First-principles data

* Pt7IrO15F (P3_2), (01-11) slab: r2SCAN meta-GGA surface energy per unit area 1.69 J/m2
* Ti3GeN2 (P6_3/mmc), (10-11) slab: r2SCAN meta-GGA surface energy per unit area 1.74 J/m2
* BaTiO3 (P6_3/mmc), (11-23) slab: r2SCAN meta-GGA surface energy per unit area 1.03 J/m2
* ScTi2Mo2Tc2 (R-3m), (10-17) slab: r2SCAN meta-GGA surface energy per unit area 2.46 J/m2
* BaNiCu4 (P-6m2), (11-20) surface, no spin: r2SCAN meta-GGA surface energy per unit area 1.01 J/m2
* TiNiRh2 (P4/mmm), (110) slab: r2SCAN meta-GGA surface energy per unit area 2.52 J/m2
* Al23VTe13S23 (P1), (010) slab: r2SCAN meta-GGA (remark: perhaps lowered by a distortion) surface energy per unit area 0.54 J/m2
* Ni7RhAs7Se8S (P1), (01-1) surface, no spin: r2SCAN meta-GGA surface energy per unit area 0.47 J/m2
* Y2BiScS6 (Ibca), (101) slab: r2SCAN meta-GGA surface energy per unit area 0.59 J/m2
* FeRh3 (Pm-3m), (221) slab: r2SCAN meta-GGA surface energy per unit area 2.35 J/m2
* Be3TaN3 (P6_3/mmc), (10-13) slab: r2SCAN meta-GGA (remark: may be polar) surface energy per unit area 2.01 J/m2
* HfTe (I41md), (211) surface: r2SCAN+rVV10 surface energy per unit area 1.26 J/m2
* NiCrO2 (P2_1/m), (100) slab: r2SCAN meta-GGA surface energy per unit area 1.11 J/m2
* ZrAl2 (Fd-3m), (331) slab: r2SCAN meta-GGA surface energy per unit area 1.89 J/m2
* Zr4Mn3Fe3Co2 (R-3m), (11-26) surface: r2SCAN meta-GGA surface energy per unit area 2.17 J/m2
* Mg2ZnP2 (I-42d), (112) slab: r2SCAN meta-GGA (remark: may be polar) surface energy per unit area 0.74 J/m2
* Zr30In5CBi18 (P-31m), (0001) slab: DFT (PBEsol) surface energy per unit area 1.16 J/m2
* Ba3SbBO3 (P63/mmc), (0001) surface: r2SCAN meta-GGA (remark: may be polar) surface energy per unit area 0.67 J/m2
* Ba3SnO (Imma), (001) slab: r2SCAN+rVV10 surface energy per unit area 0.65 J/m2
* Cs12Pd5C10 (R-3), (11-20) slab: r2SCAN meta-GGA surface energy per unit area 0.10 J/m2
* In14Ge6TeS28 (P-1), (1-11) slab: r2SCAN meta-GGA surface energy per unit area 0.25 J/m2
* Cd14SnTe16 (I-42m), (110) slab: r2SCAN+rVV10 (remark: may be polar) surface energy per unit area 0.42 J/m2
* SrAg2GeS4 (Ama2), (100) slab: r2SCAN+rVV10 surface energy per unit area 0.62 J/m2
* bcc Hf, (321) slab: r2SCAN meta-GGA (remark: perhaps lowered by a distortion) surface energy per unit area 1.56 J/m2
* brannerite-type MgV2O6 (C2/m), (11-2) slab: r2SCAN meta-GGA surface energy per unit area 0.94 J/m2
* Be26GeS27 (F-43m), (110) slab: r2SCAN meta-GGA surface energy per unit area 0.52 J/m2
* NiGaGe (R-3m), (01-12) slab, non-spin-polarized: r2SCAN meta-GGA surface energy per unit area 1.07 J/m2
* Sn3Sb2SeI4 (R3m), (0001) slab: r2SCAN+rVV10 surface energy per unit area 0.11 J/m2
* RhPtGe4 (P4/mmm), (201) surface: r2SCAN meta-GGA surface energy per unit area 0.89 J/m2
* Ge3Te2O12 (R-3), (10-11) slab: r2SCAN meta-GGA surface energy per unit area 0.60 J/m2
* ordered AlSb0.5As0.5 (Pmc2_1), (120) slab: r2SCAN+rVV10 surface energy per unit area 0.75 J/m2
* Ti2CuAuSi2 (P-4m2), (110) slab: r2SCAN meta-GGA surface energy per unit area 1.42 J/m2